DFT results

Within r2SCAN+rVV10 on r2SCAN geometries, (111) cleavage with Mg replacing Cu atoms at the fracture plane in copper (space group Fm3̄m) (Mg coverage 4.52 atoms nm⁻² or 1 per 4 primitive 1×1 cells, no net cell charge, cleavage through a 2.06 Å interlayer gap) (remark: not checked against measurements) is found to have a change in the rigid work of separation per Mg atom (from the pure crystal's) of -0.38 eV, a peak traction (in rigid separation, estimated at r2SCAN's peak opening) of 22.0 GPa and a relative change in the peak traction (from the pure crystal's, estimated at r2SCAN's peak opening) of -8.4 %.
Cleavage through a sheet of Mg on Ru sites in the (0001) plane of Ru (space group P63/mmc) (3.95 Mg per nm² or 1 per 4 primitive cells of the plane, neutral cell, cut between atomic planes 2.13 Å apart) was studied in r2SCAN (remark: not checked against measurements), where its change in the rigid work of separation per Mg atom (from the pure crystal's) equals -1.17 eV, its peak traction (in rigid separation) equals 34.4 GPa and its relative change in the peak traction (from the pure crystal's) equals -13.2 %.